First-principles data

The (100) face of Na2Se4SiZn [I-4] (thickness t = 13.3 Å) was studied in HISS, where its ionisation energy equals 6.7 eV.